BeO (space group P63mc), wurtzite structure, in tension along [0001], other stresses relaxed
functional: DFT (r2SCAN)
bond distance r_Be–O (bond with the largest elongation, ε_tensile = 10%): 1.872 Å
bond distance r_Be–O (bond with the largest elongation, ε_tensile = 11.2%): 1.925 Å
bond distance r_Be–O (bond with the largest elongation, ε_tensile = 12.5%): 2.008 Å